Q: What does PET-OMAD-S (machine-learned potential) give for a (010) slab of SnAl3Y2Si (Cm) (6.2 Å thin film)?
A: The specific surface energy is 1.11 J/m^2.

Q: What does MACE-MPA-0 (machine-learned potential) give for the (010) surface of TaNbP2 (Pc) (4.7 Å film)?
A: The specific surface energy is 1.87 J/m^2.

Task: estimate the PET-OMAD-S (machine-learned potential) result for a (110) slab of TaTiSi4 (F222) (6.2 Å thin film).
Answer: specific surface energy 2.62 J/m^2

Q: What does GGA-PBE give for a (110) slab of tetrataenite (FeNi) (8.9 Å thin film)?
A: The specific surface energy is 2.34 J/m^2.

Task: estimate the LDA result for a (110) slab of WTa (Pm-3m) (11.5 Å thin film) (remark: doubtful: it includes the strain energy of another functional's geometry).
Answer: specific surface energy 3.26 J/m^2

Task: estimate the PW91 result for the (100) surface of LaAlO3 (I4/mcm) (8.1 Å film) (remark: doubtful: it includes the strain energy of another functional's geometry).
Answer: specific surface energy 1.37 J/m^2

Q: What does PBEsol+D3(BJ) give for the (010) surface of Mg2ZnO3 (Immm) (8.5 Å film) (remark: doubtful: it includes the strain energy of another functional's geometry)?
A: The specific surface energy is 1.63 J/m^2.

Q: What does GGA-PBEsol give for a (110) slab of PtMg2Li (Fm-3m) (6.8 Å thin film)?
A: The specific surface energy is 1.13 J/m^2.

Task: estimate the PET-OMat-S (machine-learned potential) result for a (11-20) slab of ordered TaAs0.5P0.5 (P-6m2) (8.3 Å thin film).
Answer: specific surface energy 2.04 J/m^2

Task: estimate the PET-OMAD-S (machine-learned potential) result for a (111) slab of AgAl3 (Pm-3m) (7.0 Å thin film).
Answer: specific surface energy 0.76 J/m^2

Measurements on In (I4/mmm) find a mean surface energy of 0.63 J/m² (generally measured just below the melting point).
Task: estimate the PET-OMat-S (machine-learned potential) result for a (001) slab of bcc In (7.4 Å thin film).
Answer: specific surface energy 0.36 J/m^2

Task: estimate the MEAM (force field) result for a (110) slab of Cu3Pt (Pmmm) (6.5 Å thin film).
Answer: specific surface energy 1.40 J/m^2